Calculated properties

SnF4(001), reaction Sn* + 4 F* + 2 Al(CH3)3(g) → Sn vacancy + SnF2(CH3)2(g) + 2 AlF(CH3)2(g) at a top Sn atom (originally bonded to 6 F), 1.65 nm² cell by rev-vdW-DF2//r2SCAN+rVV10 (remark: r2SCAN+rVV10 missed its lab check on which materials etch) -> overall energy of reaction per atom etched -0.02 eV
clean NiSi(010) (Pnma setting, b the shortest axis), Si atom (bonded to H and 3 Cl, and to Si of the surface) of intact adsorbed SiHCl3, 0.89 nm⁻² coverage by r2SCAN ΔSCF on r2SCAN+rVV10 geometries (remark: its lab check passed, but had no case like this; the thin slab distorts; the surface is metastable, as it has a lower form; at best metastable, as a reacted form is lower) -> binding energy of the Si 2p3/2 photoemission line (zero at the Fermi level, calibrated using one measured line) 101.29 eV, Si 2p3/2 CLS relative to the substrate component 1.72 eV, initial-state contribution to the Si 2p3/2 core-level shift relative to the substrate peak 1.48 eV, Si 2p3/2 XPS shift due to final-state effects, measured from the substrate's own peak 0.24 eV
Si(100)-(2×1), with one H on each dimer atom, reaction Si-H* + MoCl5 → Si-MoCl4* + HCl, 1.18 nm² cell by rev-vdW-DF2//r2SCAN+rVV10 (remark: r2SCAN+rVV10 missed its lab check on barriers) -> barrier height measured from the adsorbed state 0.74 eV, ΔE‡ relative to the separated reactants 0.02 eV
the gas-phase reaction ReCl2 → ReCl + Cl by a collision-limit estimate on r2SCAN-D4//PBE0-D3(BJ) (remark: not checked against measurements; a ground state's spin is unsure) -> log10 of an upper bound on the high-pressure rate constant in s⁻¹ at 200 °C -37.3, log10 of an upper bound on the high-pressure rate constant in s⁻¹ at 300 °C -27.9, log10 of an upper bound on the high-pressure rate constant in s⁻¹ at 400 °C -21.3
oxygen vacancy with incorporated sulfur near the interface of amorphous SiO2 on amorphous InGaZnO4, model 2, a-InGaZnO4 side of interface 1, d = 2.3 Å by HISS (remark: one site in one model; shallow levels aren't counted; includes a wider rearrangement of the stack) -> q(EF = E_VBM), a-InGaZnO4 2 e, stable charge state with the Fermi level at the conduction band minimum of a-InGaZnO4 0.00 e
bare diamond(100), with symmetric dimers (2×1), surface C atom (bonded to 4 C; 1.7 Å below the surface's top heavy atom; one of 8 alike) by r2SCAN ΔSCF on r2SCAN+rVV10 geometries -> C 1s CEBE (vs. vacuum, calibrated to one measured line) 290.50 eV
CH3NC(CH3)NCH2 adsorbed on Ir(111) by rev-vdW-DF2 -> shortest C–Ir bond length between adsorbate and surface 2.11 Å, shortest N–Ir bond length between adsorbate and surface 2.06 Å, r_max(C–N), adsorbate-internal bonds 1.47 Å, intra-adsorbate C–C bond length 1.50 Å
alpha-aluminum oxide in R-3c, C_O defect, charge 0, spin 1, about C2 symmetry, nucleus: Al with 5 O at 1.86 to 1.99 Å and 1 C at 1.94 Å, 1.94 Å from the atom with the most spin, mean of 2 alike by DD-PBE0 on HSE06 geometries (remark: the isotropic part lacks core polarization) -> isotropic hyperfine parameter a for ²⁷Al 3.13 MHz, ²⁷Al anisotropic hyperfine constant b (A∥ = a + 2b) 3.58 MHz
Si(001)-(2×1) with all other surface sites capped by H, reaction SnH3* → SnH* + H2(g) (elimination from an adsorbed fragment; the group's H leaves with one of its own H atoms) at the two atoms of one dimer (Ge-SnH3 and Ge-H), slab model with a 2.36 nm² lateral cell by rev-vdW-DF2//r2SCAN+rVV10 (remark: not checked against measurements; a higher saddle may lie on the way; the surface rearranged as it relaxed) -> activation energy 1.17 eV, backward barrier from the adsorbed products 0.79 eV
second intermediate in the aqueous cleavage of the Si-Si bond of Si(OSiH3)2(SiH3)-SiH3 (a cluster model of silicon under its native oxide) by HF2⁻, 3 further explicit waters, etchant at 1 mol/L, associative path; at this point: with the bond broken and a new group on the center by B3LYP-D4/C-PCM -> length of the Si–Si bond to the leaving group 4.015 Å, Si–F bond distance (new bond) 1.627 Å, ∠(new ligand–central atom–leaving group) 171 °
zinc blende AlN with Dy on 33.3% of the cation sites, stress-free, one quasi-random Al32Dy16N48 cell by r2SCAN+rVV10 -> effective coordination number (ECN) of Al 4.0, mean bond length around Al 1.921 Å, effective coordination number (ECN) of Dy 4.0, mean bond length around Dy 2.230 Å, effective coordination number (ECN) of N 3.4, mean bond length around N 1.966 Å
InGaZnO4 in P2/m, Sn on In's site next to Zn on Ga's site, with its cations ordered, in its lowest form at each charge by DD-r2SCAN (remark: the supercell may bias an open shell's anisotropy; not checked against measurements) -> linear strain dependence of the formation energy under in-plane biaxial tension on (001), defect charge +1, Fermi level pinned at the valence band edge 71 meV/%, ∂E_form/∂ε for [100] uniaxial loading with free lateral relaxation, tensile strain positive, charge +1, Fermi energy at the VBM 11 meV/%